DFT results

According to PET-MAD-S 1.6 (machine-learned potential), TiHfO4 in Pmmm, No. 47 (+1% biaxial strain in the (001) plane) has an E_strain of 4.157 meV atom⁻¹ and a mean in-plane normal stress in the tension-positive convention of 5.670 GPa.